First-principles data

Within HSE12s+SOC, LaGaOSeS (P21/m) (remark: doubtful) is found to have a m_h* (harmonic average over directions) of 0.577 m_0.